formula & symmetry & case & theory & remark & result \\
\hline
reaction Co(acac)3* → Co(CH3C(O)CHC(CH2)O)(acac)2* + H* on Co/Si-terminated CoSi(100) precovered with 1.3 acac per nm² & - & 1.56 nm² cell, acac: acetylacetonate & optB88-vdW//rev-vdW-DF2 & the same calculation in rev-vdW-DF2 missed its lab check on clean surfaces' barriers & intrinsic activation energy of the surface step, from the adsorbed reactant 0.85 eV \\
Ga₂O₃ (amorphous) & - & O atom (neighbours Ga at 1.92 Å (which has 4 O), Ga at 2.00 Å (4 O), Ga at 2.01 Å (5 O), Ga at 2.34 Å (5 O); 2.07 Å from the defect) at an O vacancy (charge +2; the missing O was bonded to 3 Ga; nearest metals Ga at 1.7 Å, Ga at 2.1 Å, Ga at 2.8 Å, Ga at 3.1 Å and Ga at 3.6 Å) & r²SCAN with half a core hole & such values missed their lab check; a learned potential made the glass; includes a lasting rearrangement of the glass & O K-edge absorption onset shift relative to the same atom without the defect -0.38 eV; O K-edge XAS centroid shift vs. the same atom in the defect-free structure -0.58 eV \\
amorphous In-Zn oxide (In:Zn = 2:1) & - & O atom (bonded to 2 In and 2 Zn; 3.54 Å from the defect) (the higher in coupling of 2 such) at an O vacancy holding two H (charge +2; as one H on metal and a hydroxyl; the missing O was bonded to 4 In; nearest metals In at 2.1 Å, In at 2.3 Å, In at 2.3 Å, In at 2.7 Å and Zn at 3.7 Å) & r²SCAN & such values missed their lab check; a learned potential made the glass & nuclear quadrupole coupling constant C_Q of ¹⁷O 1.78 MHz; quadrupolar asymmetry parameter ηQ 0.24 \\
amorphous In-Ga mixed oxide with a molar In-to-Ga ratio of 1:2 & - & In atom (bonded to 7 O; 3.02 Å from the defect) at interstitial H (charge -1; as a hydroxyl; nearest metals Ga at 2.3 Å, Ga at 2.5 Å, In at 2.5 Å, Ga at 2.9 Å and In at 3.0 Å) & r²SCAN & such values missed their lab check, which had only other elements; a learned potential made the glass; metals trap two of the electrons, and in HSE06 such forms are almost never as stable as charge +1; includes a lasting rearrangement of the glass & C_Q(¹¹⁵In) 243 MHz; quadrupolar asymmetry parameter ηQ 0.34 \\
8-cation-layer free-standing (100) slab of NaCl-type ZnO (Fm-3m) & - & 2×2 cell, with 2 H2O taken up on each face per 36 Å² cell & r²SCAN on r²SCAN+rVV10 geometries & not checked against measurements; sensitive to the arrangement of H & abs(E_vac(top face) − E_vac(bottom face)) 0.02 eV \\
N dangling bond plus added H (two Si back-bonds) near the Si₃N₄/Al₀.₂₅Ga₀.₇₅N polar-face interfaces & - & 1.8 Å into the amorphous Si3N4 from interface 2, the N face, (000-1), of Al0.25Ga0.75N against Si3N4 & HISS & one site in one model; shallow levels aren't counted; a lower structure may be missing & lowest-energy charge state over the entire Al₀.₂₅Ga₀.₇₅N bandgap 0.00 e \\
OH-functionalized amorphous SiO₂ (4.1 groups/nm²) & - & reaction (O)2Al(OiPr)* + H2O → (O)2Al(OH)* + iPrOH (co-reactant's ligand exchange; following O-H* + AlMe2(OiPr) → O-AlMe(OiPr)* + CH4 and then O-H* + O-AlMe(OiPr)* → (O)2Al(OiPr)* + CH4; the grafted Al is bonded to two O, one OH and one Si of the surface), 1.45 nm² cell & transition-state theory on rev-vdW-DF2//r²SCAN+rVV10 & r2SCAN+rVV10 missed its lab check on barriers; one patch of a glass that a learned potential made; the products lie above the transition state & log10 surface reaction rate constant (s⁻¹, from the adsorbed state, 100 °C) 8.7; log10 surface reaction rate constant (s⁻¹, from the adsorbed state, 200 °C) 9.4; log10 surface reaction rate constant (s⁻¹, from the adsorbed state, 300 °C) 9.9; log10 surface reaction rate constant (s⁻¹, from the adsorbed state, 400 °C) 10.2 \\
hydrogen-terminated silicon (100) in the 2×1 reconstruction (one H at each end of every dimer) & - & one impact of a neutral 50 eV Ar atom, incident at 55° from the normal, on a line that passes 1.07 Å from H 1.4 Å above the top and 1.85 Å from Si at the top, slab at 0 K, at the moment of the greatest force on the projectile & r²SCAN molecular dynamics & one trajectory, not a mean & projectile force F_proj 39.9 eV/Å; projectile–nearest Si distance 1.50 Å; projectile depth d below the host's uppermost atom (d < 0 above it) -0.08 Å; E_kin of the projectile 17.41 eV \\
NO on bare θ-TaN(0001) with an Ta outermost layer & - & coverage 1.12 per nm², reacted: split into N (on Ta) and O (on Ta), 1 N-O bond opened & r²SCAN+rVV10 & this method missed its lab check; the surface is metastable, as it has a lower form; other products may be lower & reactive adsorption energy relative to the gas-phase molecule (negative = exothermic) -9.64 eV \\
amorphous In-Zn mixed oxide with a molar In-to-Zn ratio of 1:2 & - & O atom (bonded to 4 Zn; to 1 In and 4 Zn without the defect; 2.63 Å from the defect) at an O vacancy holding one H (charge -1; as H on metal; the missing O was bonded to 3 Zn; nearest metals Zn at 1.7 Å, Zn at 1.7 Å, Zn at 2.8 Å, Zn at 3.1 Å and In at 3.1 Å) & r²SCAN & not checked against measurements; a learned potential made the glass; it may ionize in a larger cell; metals trap two of the electrons, and in HSE06 such forms are almost never as stable as charge +1; includes a lasting rearrangement of the glass; without the cell's charged background, about 0.2 eV higher per unit of positive charge; with the core hole its sign may differ & initial-state O 1s binding energy relative to the average for oxygen in the defect-free film 0.12 eV; ΔEB(O 1s, initial state) with respect to the same site in the defect-free cell 0.14 eV \\
bare Cu2O(111) & - & N atom (bonded to 2 C and Si, and to Cu of the surface) of intact adsorbed SiMe3(NMe2), coverage 0.81 per nm² & r²SCAN+rVV10 & another termination may be more stable; the surface is metastable, as it has a lower form & N–C bond length 1.49 Å; N–Si bond length 1.84 Å; N–Cu bond length to the surface 1.97 Å; height along the surface normal, measured from the adsorbate-free slab's topmost heavy atom 1.7 Å \\
the reaction MoO2Br2* + Si* → MoO2Br* + SiBr* on Si-terminated Mo3Si(110) precovered with 17.7 Si per nm² & - & 1.35 nm² cell & r²SCAN+rVV10//rev-vdW-DF2 & the same calculation in rev-vdW-DF2 missed its lab check on clean surfaces' barriers; the surface itself rearranges; an adsorbed state may be short-lived; the layer rearranges into a higher form than its reference, and a lower one may exist; the search may have missed a lower arrangement of the layer; a lower path, on which other bonds change too, may exist; a lower minimum lies just before the saddle & activation energy relative to the separately adsorbed reactants 0.35 eV \\
W & Im-3m & I randomly substituted for W, 3.0 per 100 lattice sites & r²SCAN on PBEsol geometries & - & approximate relative contribution of tungsten to the PDOS at EF 98 %; approximate relative contribution of iodine to the PDOS at EF 2 % \\
ZrHfO₄ & Pc & N–Sc complex (N(O)–Sc(Hf)), polar orthorhombic phase, Hf and Zr in alternate (001) planes, charge +1, spin 1/2, on the O site with 2 Hf and 1 Zr at a mean 2.11 Å, about C1 symmetry, nucleus: Sc with 6 O at 2.00 to 2.27 Å and 1 N at 2.08 Å, part of the defect, 2.08 Å from the atom with the most spin & r²SCAN on HSE06 geometries & transition-metal guests' couplings missed their lab check & Fermi contact hyperfine coupling of ⁴⁵Sc -11.1 MHz; anisotropic hyperfine constant b of ⁴⁵Sc (A∥ = a + 2b) 3.42 MHz \\
cubic BAs & F-43m & Znᵢ diffusion, path: the lowest for long-range travel, charge +2 & PBEsol & not checked against measurements & migration energy 1.43 eV; activation volume for migration (positive when the barrier increases with pressure) 2.5 Å³; slope of migration energy vs. tensile biaxial strain in the (001) plane -33 meV/%; (∂Em/∂ε)_min over orientations, uniaxial stress along [110], tension positive -43 meV/%; (∂Em/∂ε)_max over orientations, uniaxial stress along [110], tension positive 11 meV/% \\
regular Si-Si bond with added NH near the interface of SiO2 on Si0.75Ge0.25(001) strained to Si & - & 1.6 Å into the Si0.75Ge0.25 from interface 1 & HSE06 & one site in one model & M_tot (spin) for charge state 0 0.00 Bohr magnetons \\